Computed values

hexagonal AuCr2HS4 [P-6m2]
functional: DFT (r2SCAN)
ΔEf: -0.72 eV atom⁻¹